Calculated properties

## AlSb (F-43m) with 6.25% of the Al atoms replaced by Cd (1.1×10²¹ cm⁻³), neutral dopants in a periodic supercell, lattice constants fixed at the undoped r2SCAN+rVV10 values, without SOC
HSE06 on r²SCAN geometries results
remark: not checked against measurements
shift of the valence band edge on doping (aligned at the host's cores): 0.168 eV
spectral weight kept by the valence band edge: 91 %
share of the valence band edge on Cd: 3.2 %
shift of the conduction band edge on doping (aligned at the host's cores): 0.082 eV
spectral weight kept by the conduction band edge: 97 %
share of the conduction band edge on Cd: 2.3 %

## the reaction Rh(hfac)(CO)2* → Rh(hfac)(CO)* + CO* on Rh(111) precovered with 11.4 Al per nm², 1.57 nm² cell, hfac: hexafluoroacetylacetonate
harmonic transition-state theory on optB88-vdW//rev-vdW-DF2 results
remark: the same calculation in rev-vdW-DF2 missed its lab check on clean surfaces' barriers; the layer has a lower arrangement that the search missed; the surface itself rearranges; the search may have missed a lower arrangement of the layer; may be too fast, as any rise to the separated fragments isn't counted
log10 of the reaction probability per collision from the gas (300 °C): 0.0

## 4H-SiC (P63mc), C on Si's site next to Mg on Si's site, 4H polytype, charge +1, Cs symmetry, local vibrational mode: the 4th highest of 4, mostly of atoms other than the defect's C, in a phonon gap
DFT (r2SCAN) results
remark: the ground state's spin is unsure
share of the mode's kinetic energy (on the defect's C): 0.03

## homogeneous gas reaction RhH(CO)4 + SiHCl → Rh(SiH2Cl)(CO)4 (bond insertion)
ωB97X-D3(BJ) results
Rh-H distance (reacting bond in the first reactant): 1.58 Å
Rh-H Mayer bond order (reacting bond in the first reactant): 0.78
Hirshfeld charge on the Rh in the first reactant: 0.16 e

## α-quartz SiO2(0001) with a bare, siloxane-reconstructed surface, etch step (*O)2SiF2 + HF(g) + HF(g) → (*O)SiF3 + *OH + HF(g) (HF breaking the Si-O back bond, with a second HF as the proton's relay; once the site has reacted with 2 HF), 1.44 nm² surface cell
HSE06-D3(BJ)//r²SCAN+rVV10 with a ωB97M-V cluster correction results
remark: r2SCAN+rVV10 missed its lab check on barriers
activation barrier (from the adsorbed state): 0.96 eV
transition-state energy (relative to the separated reactants): 0.25 eV
reverse barrier (from the adsorbed products): 0.85 eV

## rutile germanium oxide (P4_2/mnm), W incorporated on the Ge sublattice, q = +1, S = 1/2, n_def = 1 × 10²⁰ cm⁻³, no scattering by free electrons or holes
HSE06 (partly with r²SCAN force constants) + T-matrix and Boltzmann transport results
remark: the same calculation in r2SCAN missed its lab check on dopants that give free carriers; the defect's scattering is probably a little low; leaves out scattering by the defect's spin or reorientation
lattice thermal conductivity at 300 K (perpendicular to c): 32.9 W/(m K)
lattice thermal conductivity at 300 K (along c): 54.5 W/(m K)

## isolated N adatom on Ir(110)
transition-state theory on RPBE with PBEsol's prefactor results
remark: the same calculation in r2SCAN+rVV10 missed its lab check on barriers
rate per path of hopping in the easiest direction (25 °C): 0.00089 s⁻¹
rate per path of hopping in the easiest direction (100 °C): 1.7 s⁻¹
rate per path of hopping in the easiest direction (250 °C): 9000 s⁻¹
rate per path of hopping in the easiest direction (400 °C): 1.1e+06 s⁻¹

## cubic ruthenium metal (Fm-3m), under (111)[-1-12] shear, all other stress components relaxed
DFT (r2SCAN) results
remark: past the first instability in r2SCAN
true shear stress (at 28% shear strain): 31.0 GPa

## MgO (Fm-3m), B on Mg's site next to Li on Mg's site, in its lowest form at each charge
HSEsol results
remark: not checked against measurements
lowest principal value of the elastic dipole (positive if it expands the crystal) (charge 0): -3.3 eV
middle principal value of the elastic dipole (positive if it expands the crystal) (charge 0): -1.1 eV
highest principal value of the elastic dipole (positive if it expands the crystal) (charge 0): 5.1 eV

## amorphous gallium zinc oxide with an atomic Ga:Zn ratio of 1:1, Zn atom (bonded to 4 O; 3.91 Å from the defect) at interstitial H (charge +1; as a hydroxyl; nearest metals Ga at 2.4 Å, Zn at 2.6 Å, Ga at 3.2 Å, Zn at 3.4 Å and Zn at 3.6 Å)
DFT (r2SCAN) results
remark: not checked against measurements; a learned potential made the glass; includes a lasting rearrangement of the glass; without the cell's charged background, about 0.2 eV higher per unit of positive charge; with the core hole its sign may differ
initial-state Zn 1s binding-energy shift (relative to its element's mean in the defect-free film): -0.13 eV
initial-state Zn 1s binding-energy shift (relative to the same atom without the defect): -0.21 eV

## monoclinic ZrO2 (P21/c), C on O's site next to Mg on Zr's site, charge 0, at a 3-fold site of O, C1 symmetry
HSE06 at r²SCAN's lattice results
bond length C-O (at the defect): 1.309 Å

## homogeneous gas reaction Al(CH3)2Cl + SiHCl → Al(SiHClCH3)(CH3)Cl (bond insertion)
CCSD(T)//ωB97X-D3(BJ) results
reaction enthalpy at 298 K: -185.0 kJ/mol